First-principles data

* rhombohedral RbK2LaBr6 (R3, No. 146), (0001) plane strained biaxially by +0.5%: DFT-r2SCAN strain normal to the (0001) plane -0.700 %
* Hf2TaSe3Te3 (P3m1), -1.5% biaxial strain in the (0001) plane: r2SCAN+D3(BJ) strain normal to the (0001) plane 0.680 %
* Nb$_{2}$W$_{3}$Mo$_{4}$ intermetallic (P$\bar{3}$m1, #164), +0.5% biaxial strain in the (0001) plane: DFT-r2SCAN strain normal to the (0001) plane -0.481 %
* InGa$_{3}$AlN$_{5}$ (indium gallium aluminum nitride) (R3m, #160), -1.6% biaxial strain in the (0001) plane: DFT-HSE06 strain normal to the (0001) plane 0.730 %
* SnPt$_{2}$Se$_{6}$ (tin platinum selenide) (P$\bar{3}$m1, #164), +0.5% biaxial strain in the (0001) plane: r2SCAN+D3(BJ) strain normal to the (0001) plane -0.883 %
* CaZrN$_{2}$ (calcium zirconium nitride) (R$\bar{3}$m, #166), +1% biaxial strain in the (0001) plane: DFT-r2SCAN strain normal to the (0001) plane -0.414 %
* 3R-NbSe2 (R3m), +1% biaxial strain in the (0001) plane: r2SCAN+D3(BJ) strain normal to the (0001) plane -0.443 %
* SrBiAsO$_{6}$ (P312, #149), -2.4% biaxial strain in the (0001) plane: DFT-HSE06 strain normal to the (0001) plane 2.154 %
* HfSnS$_{4}$ (hafnium tin sulfide) (P$\bar{3}$m1, #164), +1% biaxial strain in the (0001) plane: r2SCAN+D3(BJ) strain normal to the (0001) plane -0.572 %
* PbSc2RuO6 (R3), +2% biaxial strain in the (0001) plane: DFT-r2SCAN strain normal to the (0001) plane -2.142 %
* MgAl$_{2}$SnO$_{6}$ (magnesium aluminum tin oxide) (R3, #146), +1% biaxial strain in the (0001) plane: DFT-r2SCAN strain normal to the (0001) plane -0.576 %
* SnGe$_{5}$C$_{2}$ (R3m, #160), -1.5% biaxial strain in the (0001) plane: DFT-r2SCAN strain normal to the (0001) plane 0.424 %
* Zr3SeS5 (R3), -0.5% biaxial strain in the (0001) plane: HSE06+D3 strain normal to the (0001) plane 0.187 %
* Al2BPAs2 (P3m1), +1% biaxial strain in the (0001) plane: DFT-r2SCAN strain normal to the (0001) plane -0.419 %
* BeCdZn$_{2}$S$_{4}$ (beryllium cadmium zinc sulfide) (R3m, #160), +3% biaxial strain in the (0001) plane: DFT-r2SCAN strain normal to the (0001) plane -1.749 %